DFT results

Crystal & Case & Method & Remark & Core-level Hf 4f7/2 binding energy (from the vacuum level of the adsorbate-free surface, calibrated to one measured line) [eV] \\
\hline
hydroxylated m-HfO$_2$(-111) surface with terminal OH, bridging OH and H$_2$O coverages of 2.3, 2.3 and 2.3 nm⁻² & surface Hf atom (bonded to 6 O, and to S of the adsorbate; 1.9 Å below the adsorbate-free surface's top heavy atom) beside reacted H2S (split into SH (on Hf) and H (on O)), at a coverage of 0.76/nm² & HSE06 ΔSCF on r²SCAN+rVV10 geometries & its lab check passed, but had no case like this; its calibration, in a metal, may not carry over; other products may be lower; less sure for a transition metal in a compound & 21.00 \\